Calculated properties

strontium gold nitride (Sr2AuN) (R-3m, #166) / HSE / computed min. direct gap: 1.215 eV
HfTa3CN3 (Pm-3m, #221) / LDA / bulk modulus B_0: 356 GPa